Crystal	Space group	Method	Result
FrTe8V5	C2/m	r2SCAN+rVV10	first-neighbor distance r(V–Te) 2.66 Å; first-neighbor distance r(Fr–Te) 3.80 Å
Ge2La4Sn5	P2/m	r2SCAN meta-GGA	density of states at the Fermi level with spin-orbit coupling 0.39 per eV per atom